DFT results

NiAg5In4 [C2/m]
functional: PET-OMat-S (machine-learned potential)
G_Hill: 14.34 GPa
E_Hill: 40.04 GPa
Poisson's ratio (Voigt–Reuss–Hill average): 0.396
longitudinal sound velocity vl (polycrystalline): 3.176 km/s
transverse acoustic velocity vT in polycrystalline form: 1.319 km/s
θD from elastic constants: 160.3 K

Sr2CaSn3O9 [Pm]
functional: r2SCAN+D3(BJ)
effective mass of electrons: 0.38 m₀

MgY2Ag [P4mm]
functional: OFR2
formation energy per atom: -0.11 eV/atom

TaVO5 [Pmc21], (001) biaxial strain, ε = +3%
functional: LAK
remark: doubtful
directional harmonic mean hole mass ⟨1/mh*⟩⁻¹: 5.434 m₀

skutterudite LaOs4As12
functional: SCAN
DOS near EF (about ±0.4 eV): 0.561 states/eV per atom

WV3P4 [Pm]
functional: HSE06
computed Eg: 0.00 eV

NaMg5 [P6/mmm]
functional: PBEsol
bulk modulus: 26 GPa

MgHf2N [R-3m], R-3m symmetry prior to optimization
functional: WC
computed Eg: 0.00 eV